LDA on r²SCAN+rVV10 geometries gives a freestanding (111)-oriented film of cubic ZrO$_{2}$ (P$\bar{4}$3m, 8 cation layers thick) (pristine surface, fixed symmetry) (remark: not checked against measurements; keeps its phase only while its symmetry is held) a surface energy (mean of both faces) of 1.4 J/m², an energy relative to the bulk monoclinic (P21/c) phase of 305.5 meV per cation and a magnitude of the difference between its faces' vacuum levels of 0.08 eV. r²SCAN on r²SCAN+rVV10 geometries gives a substrate-free Hf$_{0.5}$Zr$_{0.5}$O$_{2}$ film 6 cation layers thick, cut parallel to the (100) plane of the non-polar Pbcn crystal (hkl relative to a 4.9 Å × 5.7 Å × 5.2 Å cell, alternating Hf and Zr cation planes, unpassivated) (remark: not checked against measurements) a surface energy (mean of both faces) of 2.0 J/m², an energy relative to the bulk monoclinic (P21/c) phase of 735.3 meV per cation, an energy of the crystal that it was cut from relative to the bulk monoclinic (P21/c) phase of 107.4 meV per cation and a magnitude of the difference between its faces' vacuum levels of 0.00 eV. PBEsol on r²SCAN+rVV10 geometries gives a free-standing (010) film of 3 cation layers cut from polar orthorhombic (Pca21) HfO2 (polar axis c, bare) (remark: not checked against measurements; it may have no barrier to the lower form; only metastable) a surface energy (mean of both faces) of 2.3 J/m², an energy relative to the bulk monoclinic (P21/c) phase of 1300.9 meV per cation and a magnitude of the difference between its faces' vacuum levels of 0.26 eV.